Computed values

Q: What does r²SCAN give for ordered NbW2.5Mo2.5 (space group C2/m)?
A: The elongation of the Wulff polyhedron is 1.01, the equilibrium morphology flatness is 1.02, the weighted surface energy of the Wulff shape is 3.25 J m-2 and the formation energy at a particle size of 5 nm is 0.351 eV/atom.

Task: estimate the r²SCAN result for KNaLaNbO5 (space group P4/nmm).
Answer: elongation of the Wulff polyhedron 1, equilibrium morphology flatness 1.109, dominant facet family's share of the equilibrium crystal shape (ECS) area 54 %, weighted surface energy of the Wulff shape 0.65 J m-2, formation energy at a particle size of 5 nm -2.850 eV/atom and ECS sphericity 0.93

Q: What does r²SCAN give for Y4TeS2 (space group Cmcm)?
A: The elongation of the Wulff polyhedron is 1.06, the equilibrium morphology flatness is 1.05, the dominant facet family's share of the equilibrium crystal shape (ECS) area is 46 %, the weighted surface energy of the Wulff shape is 0.795 J m-2, the formation energy at a particle size of 5 nm is -1.546 eV/atom and the ECS sphericity is 0.91.

Task: estimate the r²SCAN result for LiTaO2 (space group P63/mmc).
Answer: elongation of the Wulff polyhedron 1, equilibrium morphology flatness 1.53, dominant facet family's share of the equilibrium crystal shape (ECS) area 41 %, weighted surface energy of the Wulff shape 1.62 J m-2, formation energy at a particle size of 5 nm -2.453 eV/atom and ECS sphericity 0.86

Task: estimate the r²SCAN result for Sm2Ru3Ge5 (space group P4/mnc).
Answer: elongation of the Wulff polyhedron 1, equilibrium morphology flatness 1.43, dominant facet family's share of the equilibrium crystal shape (ECS) area 43.5 %, weighted surface energy of the Wulff shape 1.40 J m-2, formation energy at a particle size of 5 nm -0.491 eV/atom and ECS sphericity 0.95

Task: estimate the r²SCAN result for Mg2NiO3 (space group C2/m).
Answer: elongation of the Wulff polyhedron 1, equilibrium morphology flatness 1.005, dominant facet family's share of the equilibrium crystal shape (ECS) area 67 %, weighted surface energy of the Wulff shape 1.11 J m-2, formation energy at a particle size of 5 nm -2.278 eV/atom and ECS sphericity 0.81

Q: What does r²SCAN+rVV10 give for RbRu2S2 (space group I4/mmm)?
A: The elongation of the Wulff polyhedron is 1, the equilibrium morphology flatness is 1.78, the dominant facet family's share of the equilibrium crystal shape (ECS) area is 36 %, the weighted surface energy of the Wulff shape is 0.80 J m-2, the formation energy at a particle size of 5 nm is -0.548 eV/atom and the ECS sphericity is 0.89.

Task: estimate the r²SCAN result for Pu2C3-type Y2C3.
Answer: elongation of the Wulff polyhedron 1, equilibrium morphology flatness 1, weighted surface energy of the Wulff shape 1.142 J m-2, formation energy at a particle size of 5 nm -0.270 eV/atom and ECS sphericity 0.96

Task: estimate the r²SCAN+rVV10 result for CoCr2Se4 (space group C2/m).
Answer: elongation of the Wulff polyhedron 1.12, equilibrium morphology flatness 1.23, dominant facet family's share of the equilibrium crystal shape (ECS) area 38 %, weighted surface energy of the Wulff shape 0.76 J m-2, formation energy at a particle size of 5 nm -0.561 eV/atom and ECS sphericity 0.876

Task: estimate the r²SCAN result for beta-Ba2TiO4.
Answer: elongation of the Wulff polyhedron 1.051, equilibrium morphology flatness 1.02, dominant facet family's share of the equilibrium crystal shape (ECS) area 20 %, weighted surface energy of the Wulff shape 0.70 J m-2, formation energy at a particle size of 5 nm -3.188 eV/atom and ECS sphericity 0.95

Task: estimate the r²SCAN+rVV10 result for Hg4Se3S (space group Pmn21).
Answer: elongation of the Wulff polyhedron 1.51, equilibrium morphology flatness 1, weighted surface energy of the Wulff shape 0.30 J m-2, formation energy at a particle size of 5 nm -0.148 eV/atom and ECS sphericity 0.92

Q: What does r²SCAN+rVV10 give for Ba2Zn3Ga5 (space group P-4m2)?
A: The elongation of the Wulff polyhedron is 1.04, the equilibrium morphology flatness is 1, the weighted surface energy of the Wulff shape is 0.90 J m-2, the formation energy at a particle size of 5 nm is -0.257 eV/atom and the ECS sphericity is 0.95.